{"formula": "lead bismuth sulfide PbBi2S4", "sg": "#166", "xc": "rVV10", "CBM effective mass [m_0]": 0.22}
{"formula": "lead zinc tungsten oxide Pb2ZnWO6", "sg": "#225", "xc": "DFT (PBEsol)", "CBM effective mass [m_0]": 1.37}